Computed values

When the 36 Ga atoms in amorphous In-Ga-Zn oxide (In:Ga:Zn = 2:3:1) (defect-free, quenched sample 8) is calculated with r²SCAN (remark: such values missed their lab check; a learned potential made the glass), the mean abs(C_Q) of Ga-71 over all sites is 16.8 MHz, the ⟨abs(C_Q)⟩ of ⁷¹Ga over the 20 sites with 4 Ga–O bonds each is 16.9 MHz and the ⟨abs(C_Q)⟩ of ⁷¹Ga over the 16 sites with 5 Ga–O bonds each is 16.8 MHz.